Simulation summary

| formula | space group | system | functional | remark | result |
|---|---|---|---|---|---|
| β-Si3N4(0001) with 6.0 OH and 6.0 NH per nm², carrying the product of O-H* + Ru(tmm)(CO)3 → O-Ru(CO)3(tmm·H)* | - | reaction Ru(CO)3(tmm·H)* + H2 → Ru(CO)2(tmm·H)(H2)* + CO, cell footprint 1.50 nm², gas pressure set to 10 Pa | transition-state theory on HSE06-D3(BJ)//r²SCAN+rVV10 | not checked against measurements; a lower path may exist; the ligand could probably leave far faster unaided; the slab has a lower form | log10 of the site-normalized net reaction rate in s⁻¹ at 150 °C, with competing channels neglected -6.5; log10 of the site-normalized net reaction rate in s⁻¹ at 250 °C, with competing channels neglected -4.2; log10 of the site-normalized net reaction rate in s⁻¹ at 350 °C, with competing channels neglected -2.6; log10 of the site-normalized net reaction rate in s⁻¹ at 450 °C, with competing channels neglected -1.4 |
| Al7BN8 | Cm | Mg interstitial defect (Mg_i), alloy with ordered site occupancies | r²SCAN with HSE06 band edges | a lower state may be missing; the guest may have taken a host atom's site; the carriers may be the host's own | zero-phonon line for hole capture in charge state +1 2.90 eV; Franck–Condon shift for hole capture at charge +1 1.31 eV; luminescence band width at room temperature for capture of a hole by the defect with charge +1 0.78 eV |
| the aqueous half-reaction [FeCl3(H2O)3] + e⁻ ⇌ [FeCl3(H2O)3]⁻ | - | - | ωB97M-V/SMD//B3LYP-D4 with 12 explicit outer waters | the method's mean absolute error on like measurements is 0.19 V | standard electrode potential vs SHE 0.90 V |
| pristine Mo(110) | - | reaction SiH2(NEt2)2 → SiH(NEt2)2* + H* (SiH2(NEt2)2 = bis(diethylamino)silane) at a full inhibitor layer of aniline (bound by aniline → C6H6N* + ½ H2; 2.6 per nm²), cell footprint 1.54 nm², gas pressure set to 10 Pa | transition-state theory on optB88-vdW//r²SCAN+rVV10 | not checked against measurements; with estimated vibrations | log k (base 10, k in s⁻¹) for the surface reaction from the adsorbed state at 250 °C -4.9 |
| NH adsorbed on hydroxylated α-Al2O3(0001) with 15.3 × 10¹⁴ bridging OH per cm² | - | non-dissociative adsorption, θ = 0.73 nm⁻² | r²SCAN+rVV10 | not checked against measurements; at best metastable, as a reacted form is lower in r2SCAN+rVV10 | E_slab+ads − E_slab − E_ads,free -0.49 eV |
| pristine W(110) | - | reaction MoCl5 → MoCl5* (between the inhibitors) at a full inhibitor layer of hexanethiol (bound by HexSH → C6H13S* + ½ H2; 6.1 per nm²), less one molecule per cell,, in-plane cell area 1.48 nm² | r²SCAN+rVV10 | not checked against measurements; the inhibitors move aside, over an unknown barrier; the reference layer relaxed to a lower form; the top may be a constrained point on the way into the layer | TS energy relative to separated reactants -0.74 eV |
| pristine Pt(111) | - | reaction MoO2Cl2 → MoO2Cl* + Cl* at a full inhibitor layer of aniline (bound by aniline → aniline*; 1.8 per nm²), cell footprint 1.67 nm², gas pressure set to 10 Pa | transition-state theory on r²SCAN+rVV10 | not checked against measurements; an unconfirmed saddle; with estimated vibrations | log10 of the reverse rate constant in s⁻¹ at 400 °C 10.7; log10 of the forward rate per site in s⁻¹ at 400 °C, ignoring the reverse reaction 4.2 |
| atomic Si on the Al-terminated RuAl(100) surface | - | 1.4 Si atoms/nm², most stable site | RPBE on rescaled rev-vdW-DF2 geometries | the same calculation in rev-vdW-DF2 missed its lab check on pure metals | adsorption energy (Si taken from solid Si, negative if exothermic) 0.09 eV |
| pristine Cu(111) | - | reaction FC6H4NH2 → C6H5FN* + H* (by C-H scission), in-plane cell area 0.88 nm² | rev-vdW-DF2//r²SCAN+rVV10 | r2SCAN+rVV10 missed its lab check on barriers | reaction barrier from the adsorbed state 1.48 eV; TS energy relative to separated reactants 0.60 eV |
| non-crystalline In–Ga–Zn oxide with [In]:[Ga]:[Zn] = 1:1:4 | - | O atom (neighbours Zn at 1.96 Å (which has 4 O), In at 2.07 Å (5 O), In at 2.08 Å (5 O)), melt-quench model no. 4, without defects | r2SCAN | not checked against measurements; a learned potential made the glass | O 1s XPS binding energy shift (initial-state approximation) referenced to the mean of all O sites in the defect-free film -0.25 eV |
| Cu substituting for Al at the Σ3 (112)[1-10] symmetric tilt grain boundary in NiAl with the CsCl structure | - | solute coverage of one atom per 0.80 nm² | PBEsol | not checked against measurements | Rice-Wang change in work of separation per solute atom, solute at its most stable site on either fracture surface (negative if embrittling) 0.25 eV |
| non-crystalline In–Ga–Zn oxide with [In]:[Ga]:[Zn] = 1:2:1 | - | In atom (bonded to 5 O; 2.64 Å from the defect) at interstitial H (charge -1; as a hydroxyl; nearest metals Ga at 2.3 Å, Zn at 2.3 Å, In at 2.6 Å, Ga at 2.8 Å and Ga at 3.0 Å) | r2SCAN | such values missed their lab check, which had only other elements; a learned potential made the glass; it may ionize in a larger cell; metals trap two of the electrons, and in HSE06 such forms are almost never as stable as charge +1 | ¹¹⁵In nuclear quadrupole coupling constant (C_Q) 322 MHz; asymmetry parameter η of the electric field gradient tensor 0.72 |
| the gas-phase reaction SiMe(NMe2)3 + HF → SiF(NMe2)3 + CH4 | - | - | ωB97M(2)//PBE0-D3(BJ) | - | molar enthalpy of reaction, Δ_rH_m, at 298 K -165.2 kJ mol⁻¹ |
| 4H-SiC | - | Ta interstitial defect (Ta_i), net spin moment: 0 μB for charge +3, 1 μB for charge +2 | r2SCAN | such values missed their lab check | PL FWHM (0 K, electron capture, initial charge +3) 0.34 eV |
| an isolated pair of neutral Rh and Cd atoms | - | lowest electronic state found, relative to the separate atoms | scalar-relativistic CCSD(T) | not checked against measurements | pair potential V(r) at r = 1.5 Å 27.71 eV; pair potential V(r) at r = 1.6 Å 17.77 eV; pair potential V(r) at r = 1.8 Å 6.893 eV; pair potential V(r) at r = 2 Å 1.999 eV; pair potential V(r) at r = 2.2 Å 0.033 eV; pair potential V(r) at r = 2.4 Å -0.572 eV |
| (2×2)-O_hcp/Ru(0001) at θ_O = 0.25 | - | C atom (in C9H9O3Ru; bonded to 2 H, C and Ru; C-C 1.42 Å, C-Ru 2.25 Å) of the adsorbed product of the step Ru(dmbd)(CO)3 → C9H9O3Ru* + H* (Ru(dmbd)(CO)3 dissociates at a C-H bond of one of the diene's methyls; dmbd = 2,3-dimethylbutadiene), coverage 0.99 × 10¹⁴ cm⁻² | r²SCAN ΔSCF on r²SCAN+rVV10 geometries | not checked against measurements; the product may have lower forms | core-level C 1s binding-energy shift (relative to C bonded to 2 H, C and Ru in gaseous Ru(dmbd)(CO)3, after adding the adsorbate-free surface's work function) -0.27 eV; initial-state part of the C 1s shift (relative to C bonded to 2 H, C and Ru in gaseous Ru(dmbd)(CO)3, after adding the adsorbate-free surface's work function) 1.80 eV; final-state (screening) part of the C 1s shift (relative to C bonded to 2 H, C and Ru in gaseous Ru(dmbd)(CO)3, after adding the adsorbate-free surface's work function) -2.07 eV |
| Sr5Ti4O13 in the Ruddlesden-Popper structure | - | (001) film clamped to the lattice of SrMoO3, space group Cmc21, the ideal Ruddlesden-Popper cell's axes a ≤ b | r²SCAN+rVV10 | not checked against measurements | mean polar off-centring of titanium along the a axis 0.083 Å; site-averaged Ti polar displacement δ_b 0.083 Å; avg. Ti polar shift ∥ c 0.000 Å |
| amorphous InGaZnO4 | - | O atom (neighbours Ga at 1.87 Å (which has 4 O), Zn at 2.07 Å (2 O), In at 2.16 Å (5 O), Zn at 2.17 Å (4 O); 3.56 Å from the defect) at an O vacancy holding one H (charge -1; as H on metal; the missing O was bonded to 1 Ga and 2 Zn; nearest metals Zn at 1.9 Å, Ga at 2.0 Å, Zn at 2.1 Å, Ga at 2.6 Å and Zn at 2.9 Å) | HSE06 ΔSCF on r²SCAN geometries | not checked against measurements; a learned potential made the glass; metals trap two of the electrons, and in HSE06 such forms are almost never as stable as charge +1; includes a lasting rearrangement of the glass; without the cell's charged background, about 0.2 eV higher per unit of positive charge | XPS chemical shift ΔE_b of the O 1s level relative to its mean in the defect-free film 0.44 eV |
| 180° DW on (10-10) in wurtzite-type ZnO | - | IDB* boundary on {10-10}, -3% equibiaxial strain ⊥ c | r²SCAN+rVV10 | - | average bond length of Zn in the domain interior 1.948 Å; average zinc bond length at the domain wall 1.943 Å; average Zn bond length in the activated state for wall propagation 1.936 Å |
| two adjacent Se vacancies on the same face of suspended single-layer 1T-HfSe2 | - | - | dielectric-dependent range-separated hybrid r²SCAN | a shallow level, mostly set by the cell's size; depends on the cell's size; an unsure charge correction; such values missed their lab check | (2+/+) defect level above the top of the valence band 1.20 eV; (2+/+) defect level below the bottom of the conduction band 0.85 eV; (+2/+1) charge transition level relative to the vacuum level -5.29 eV |
| Si0.5Ge0.5(100)(2×1) with one H per dimer atom | - | etch step (*Si)2(*SiH)GeF + HF(g) → (*Si)(*SiH)GeF2 + *SiH (HF breaking the Ge-Si back bond), 1.22 nm² cell, Ge site starting with one 1.76 Å bond to F and 2.40, 2.41 and 2.45 Å bonds to Si | transition-state theory on rev-vdW-DF2//r²SCAN+rVV10 | r2SCAN+rVV10 missed its lab check on barriers; one random arrangement of the alloy | common logarithm of the reaction frequency per free site in s⁻¹ at 25 °C, gas supplied at 1 Torr -16.5; common logarithm of the reaction frequency per free site in s⁻¹ at 250 °C, gas supplied at 1 Torr -8.1; common logarithm of the reaction frequency per free site in s⁻¹ at 600 °C, gas supplied at 1 Torr -3.6; common logarithm of the elementary-step rate constant in s⁻¹ at 25 °C, referenced to the adsorbed state -14.7; common logarithm of the elementary-step rate constant in s⁻¹ at 250 °C, referenced to the adsorbed state -3.0; common logarithm of the elementary-step rate constant in s⁻¹ at 600 °C, referenced to the adsorbed state 3.3 |
| gas-phase ion-pair formation e⁻ + TiCl3(OSiMe3) → TiCl2(OSiMe3)⁺ (rearranged) + Cl⁻ + e⁻ | - | - | PBE0-D3(BJ)//ωB97X-D3(BJ) | not checked against measurements | thermodynamic threshold energy at 0 K 7.94 eV |
| gas-phase dissociation Me2C=CH2⁺ → CH3CCH2⁺ + CH3 | - | parent molecule: isobutene | ωB97M-V//ωB97X-D3(BJ) | not checked against measurements | ΔE_diss(0 K) 2.65 eV |
| amorphous SiO2 with 4.1 OH per nm² | - | reaction Ru(tmm)(CO)3 → Ru(tmm)(CO)2* + CO (Ru(tmm)(CO)3 = tricarbonyl(trimethylenemethane)ruthenium) at a full inhibitor layer of benzotriazole (bound by benzotriazole + OH* → C6H4N3* + H2O; 2.1 per nm²), less one molecule per cell,, 1.45 nm² cell, gas at 10 Pa | transition-state theory on HSE06-D3(BJ)//r²SCAN+rVV10 | not checked against measurements; a lower path may exist; from a constrained structure, not a true saddle; one patch of a glass that a learned potential made; the reference layer relaxed to a lower form; the slab has a lower form; with estimated vibrations | log k (base 10, k in s⁻¹) for the surface reaction from the adsorbed state at 250 °C -8.9 |
| polar orthorhombic (Pca2_1) ZrO2, Y on 6.25% of cation sites, Ge on 3.12% of cation sites, compensating O vacancies on 1.56% of O sites | - | zero stress, one Zr29Y2GeO63 special quasirandom structure (SQS) | HSE06 | not checked against measurements | Hill-averaged bulk modulus 196 GPa; shear modulus (Voigt–Reuss–Hill average) 91 GPa |
| trisilylamine adsorbed on TiN(111), with a full layer of O in the places of the next N | - | non-dissociative adsorption, θ = 1.08 nm⁻² | vdW-DF2 | not checked against measurements; an idealized termination | E_slab+ads − E_slab − E_ads,free -0.51 eV |
| Ba3Pb5 | Cmcm | relaxed using the r2SCAN functional, b the shortest axis and c the longest | PBEsol | - | ballistic conductance per unit area across the (001) plane 0.196 ×10¹⁵ S/m²; ballistic conductance per unit area across the (100) plane 0.173 ×10¹⁵ S/m²; ballistic conductance per unit area across the (010) plane 0.205 ×10¹⁵ S/m²; ballistic conductance per unit area across the (110) plane 0.200 ×10¹⁵ S/m²; ballistic conductance per unit area across the (101) plane 0.181 ×10¹⁵ S/m²; ballistic conductance per unit area across the (011) plane 0.206 ×10¹⁵ S/m² |
| Co(0001) surface with a full monolayer of hydrogen adsorbed at fcc sites | - | reaction SiMe3(NMe2) → C5H14NSi* + H* (by C-H scission; SiMe3(NMe2) = (dimethylamino)trimethylsilane), in-plane cell area 0.84 nm² | r²SCAN+rVV10 | - | d_TS(C–H) of the bond cleaved in the reaction 1.88 Å; lower bound on the imaginary frequency of the transition state 787 cm-1; ZPE contribution to the energy of the transition state measured from the separated reactants -0.08 eV |
| AlN(0001) with 3/4 ML NH2 and 1/4 ML NH3 on the top-layer Al atoms | - | reaction NH2* + butanal → N=C4H8* + H2O, cell footprint 1.00 nm², gas pressure set to 10 Pa | transition-state theory on HSE06-D3(BJ)//r²SCAN+rVV10 | r2SCAN+rVV10 missed its lab check on sticking probabilities; a higher saddle may lie on the way; a lower path may exist; a lower, reacted state exists; other bonds change too; the polar slab has an unscreened field; with estimated vibrations | log10 of the site-normalized net reaction rate in s⁻¹ at 150 °C, with competing channels neglected -20.3; log10 of the site-normalized net reaction rate in s⁻¹ at 250 °C, with competing channels neglected -16.7; log10 of the site-normalized net reaction rate in s⁻¹ at 350 °C, with competing channels neglected -14.3; log10 of the site-normalized net reaction rate in s⁻¹ at 450 °C, with competing channels neglected -12.5 |
| amorphous MoO3 with an OH density of 4.1 nm⁻², as a model of native Mo oxide | - | reaction Ru(chd)(CO)3 → Ru(chd)(CO)2* + CO (Ru(chd)(CO)3 = tricarbonyl(1,3-cyclohexadiene)ruthenium), cell footprint 1.46 nm², gas pressure set to 10 Pa | transition-state theory on HSE06-D3(BJ)//r²SCAN+rVV10 | r2SCAN+rVV10 missed its lab check on sticking probabilities; from a constrained structure, not a true saddle; one patch of a glass that a learned potential made; with estimated vibrations | log10 of the probability of reaction per gas-surface collision at 250 °C -8.2 |
| monoclinic HfO2 | P21/c | Sr on Hf's site next to interstitial H, charge -1, C1 symmetry | RPBE at r²SCAN's lattice | - | H–O bond length at the defect 0.976 Å; d(H···O) from the defect H to the closest acceptor it faces 1.942 Å |
| AlSb | - | P dopant on a Sb site (PSb), charge state q = 0 | PBEsol | - | radial distance R of the 4 nearest Al atoms from P 2.45 Å; P–Al bond-stretching force constant (4 nearest Al neighbours) 4.5 eV/Å² |